First-principles data

DFT (r2SCAN) predicts that monoclinic Y$_5$Ga$_3$ (C2/m) has a density of electronic states g(E) within roughly 0.4 eV on either side of the Fermi level of 0.804 states/eV per atom.

DFT (PBEsol) gives the point defect In$_\text{Ga}$ (next to 1 As and 3 P) in hexagonal Ga$_3$P$_2$As (P6$_3$mc) (1 out of 24) a substitution energy E$_{sub}$ of 0.47 eV.